DFT results

palladium zirconium antimonide (PdZrSb2), (100) film, thickness t ≈ 8 Å (ordered-cell indices), As substitution at the outermost Sb sites / mBEEF / calculated energy band gap: 0.00 eV
Sn3Si4Ge7 (space group R3, #146) / vdW-DF3-opt2 / calculated largest eigenvalue gap in the neighborhood of the Fermi level: 0.403 eV / calculated HOMO-LUMO gap: 0.403 eV